crystal  space group  case  lab value  theory  result
B4 MgSe  -  +4.5% biaxial strain in (11-20), no Poisson relaxation  unstrained MgSe (zincblende, F-43m): band gap = 4.0 eV  HSE03  calculated band-gap energy 2.98 eV
LiBr  I4/mmm  on the lattice of LiCl  unstrained LiBr (rock salt, Fm-3m): band gap = 7.6 eV (mostly low-temperature values)  HSE06@PBE  calculated band-gap energy 6.08 eV
Fe-Mo compound FeMo₇  Im-3m, #229  -  -  PBE  electronic density of states near the Fermi level (within about 0.2 eV) 0.686 states/eV per atom; spin polarization ratio near the Fermi energy 13.88 %; max. atomic spin moment ms 2.142 μ_B
MoSe2  -  sheet, +1.2% uniaxial strain in its plane, at right angles to a shortest lattice vector  -  HSE06@PBE  E_vac − E_CBM 3.57 eV